First-principles data

Crystal & Symmetry & Case & Theory & Remark & Result \\
\hline
PdPt$_{3}$(0001) surface & P6$_{3}$/mmc & thickness t = 9.3 Å & GGA-PBEsol & - & γ$_{surf}$ 1.61 J m⁻² \\
Ag$_{2}$Au$_{9}$Sr$_{3}$ & C2/m & neutral vacancy on the Sr sublattice (16-fold site), simulation box of 28 atoms & GGA-PBEsol & - & DOS near E$_{F}$ (about ±0.4 eV) 0.310 states/eV per atom \\
Hf$_{2}$SSe$_{7}$SnZr & Cm & - & r2SCAN+rVV10 & - & average distance from Se to its 3 nearest neighbors 2.692 Å; average distance from S to its 3 nearest neighbors 2.553 Å \\
Co$_{2}$CuNb(110) surface & Fm-3m & thickness t = 4.1 Å & HSE & - & DOS near E$_{F}$ (about ±0.2 eV) 0.622 states/eV per atom \\
In4N2PSb & Amm2 & S substituting for Sb, 1 in 4 & GGA-PBEsol & - & DOS near E$_{F}$ (about ±0.4 eV) 0.190 states/eV per atom \\
AuMnPd$_{2}$ & P4/mmm & neutral interstitial H atom, 32-atom host supercell, chemical potentials taken from the elemental phases & r²SCAN & - & defect formation energy 0.21 eV \\
layered perovskite LaNaO$_{4}$Ti & - & S replacing O (5-fold site), with 3.12% sulfur & LDA & - & calculated largest spacing between adjacent energy levels near the Fermi level 2.163 eV; calculated energy gap between occupied and unoccupied states 2.163 eV \\
Ti3Co2Ni & C2/c & - & r²SCAN & - & DOS near E$_{F}$ (about ±0.4 eV) 0.619 states/eV per atom; E$_{mix}$ (ref. TiCo and TiNi, both Immm) -3.210 meV per atom \\
Pt$_{2}$Se$_{4}$Te$_{2}$V & C2/m & neutral interstitial Cu atom, simulation box of 27 atoms & HSE06+D3(BJ) & - & DOS near E$_{F}$ (about ±0.4 eV) 0.168 states/eV per atom; spin polarization near the Fermi level 8.13 %; total magnetization of the cell 5.763 μB; largest on-site spin moment 1.879 μB \\
Cu$_{7}$Pt$_{3}$ & P-1 & neutral vacancy on the Cu sublattice (site 4 of 4), 30-atom supercell, Pt-rich conditions & GGA-PBEsol & - & defect formation energy 1.34 eV \\
AlIrNiZr & F-43m & Cd replacing Al, substitution level 1/8 & PET-OMat-S (machine-learned potential) & - & energy of substitution 1.41 eV \\
NTiV$_{3}$ & P4/mmm & - & GGA-PBEsol & doubtful: the cell and its end members may not have kept one structure & E$_{mix}$ (ref. Ti$_{4}$N and V$_{4}$N, both Pm-3m) -0.981 meV per atom \\
Au$_{2}$Se$_{4}$SiZn & Pmn2$_{1}$ & - & GGA-PBEsol & - & mean atomic volume 23.2 Å³/atom \\
MoS$_{2}$Te$_{2}$W & Pmm2 & - & sX-LDA & - & calculated largest spacing between adjacent energy levels near the Fermi level 0.848 eV; calculated energy gap between occupied and unoccupied states 0.848 eV \\
RuNiCu2Al4 & Amm2 & neutral Ni-on-Ru antisite, 32-atom cell & HSE & - & DOS near E$_{F}$ (about ±0.4 eV) 0.252 states/eV per atom \\
Na2Ge3P3 & P-1 & Ca substituting for Na (12-fold site), 1 in 8 & HSE & doubtful: the cell isn't fully relaxed & calculated largest spacing between adjacent energy levels near the Fermi level 1.567 eV; calculated energy gap between occupied and unoccupied states 0.000 eV \\
Ba2Au6AgZn & C2/m & (010) surface, 10.3 Å film & r²SCAN & - & γ$_{surf}$ 0.66 J m⁻² \\
Sr2Ag3In4Sn & P-4m2 & neutral Ag vacancy (5-fold site), 30-atom cell, from the pure elements & HSE & doubtful: it includes the strain energy of another functional's geometry & defect formation energy 0.80 eV \\
Hf$_{2}$IrSi$_{2}$(100) surface & P4/mbm & thickness t = 6.2 Å & optPBE-vdW & doubtful: it includes the strain energy of another functional's geometry & γ$_{surf}$ 2.07 J m⁻² \\
AlCsH$_{2}$(100) surface & Cmcm & thickness t = 11.9 Å & r²SCAN & - & calculated minimum direct energy gap 0.628 eV \\
CN$_{3}$Nb$_{2}$Ta$_{2}$ & P-3m1 & O replacing N (next to 6 Ta), with 16.7% oxygen & PBEsol+DMFT & - & long-time d-shell moment in the paramagnet (maximum over sites) 0.067 μB; largest unscreened (instantaneous) d-shell local moment 1.643 μB \\
Cu$_{2}$PrSi$_{2}$(100) surface & I4/mmm & thickness t = 4.0 Å & GGA-PBEsol & - & γ$_{surf}$ 1.70 J m⁻² \\
Cd3Zn4O7 & Cm & Fe substituting for Zn (site 1 of 4), 1 in 12 & r²SCAN & - & energy of substitution 0.48 eV \\
NbO$_{4}$Y(010) surface & P2/c & thickness t = 10.8 Å & BLYP & - & conduction band minimum below the vacuum level 3.45 eV \\
Hg2AlIn7Sb8Te2 & Pm & - & sX-LDA & doubtful: the gap is so narrow that the bands may be crossed or inverted & calculated band gap E$_{g}$ 0.04 eV \\
La2Fe2Al2C & C2/m & - & MACE-MPA-0 (machine-learned potential) & doubtful: it relaxed to a cell whose proportions differ from the given one's by over 8% & min. optical phonon freq. at Γ (imag. as negative) 92.74 cm⁻¹ \\
Li2RaGeTeSe3 & Cm & - & PET-MAD-S 1.6 (machine-learned potential) & - & polycrystalline shear modulus in the Voigt-Reuss-Hill approximation 12.32 GPa; VRH Young's modulus 32.41 GPa; max. Γ phonon freq. (computed cell) 310.6 cm⁻¹; E$_{mix}$ (ref. Li$_{2}$RaGeSe$_{4}$ and Li$_{2}$RaGeTe$_{4}$, both I-42m) 10.30 meV per atom; Poisson's ratio (Voigt–Reuss–Hill average) 0.315; v$_{L}$ (polycrystal) 3.068 km/s \\
La6IrCoPt2 & R3 & Sr substituting for La (site 2 of 2), 1 in 24 & r²SCAN & - & DOS near E$_{F}$ (about ±0.4 eV) 0.745 states/eV per atom \\
C$_{3}$Hf$_{6}$N$_{5}$Zr$_{2}$ & Cm & neutral vacancy on the N sublattice (site 1 of 5), 48-atom host supercell, chemical potentials taken from the elemental phases & HSE & doubtful: it includes the strain energy of another functional's geometry & defect formation energy 3.36 eV \\
As$_{2}$Ga$_{7}$P$_{2}$Sb$_{3}$ & P1 & - & r²SCAN & - & calculated largest spacing between adjacent energy levels near the Fermi level 0.272 eV; calculated energy gap between occupied and unoccupied states 0.272 eV \\
AgAl$_{12}$Cu & C2/m & - & GGA-PBEsol & - & average distance from Ag to its 12 nearest neighbors 2.774 Å; average distance from Cu to its 12 nearest neighbors 2.752 Å \\
AgS$_{4}$Zr$_{2}$ & I4$_{1}$/amd & Hf replacing Zr, substitution level 1/8 & mBEEF & - & DOS near E$_{F}$ (about ±0.4 eV) 0.393 states/eV per atom \\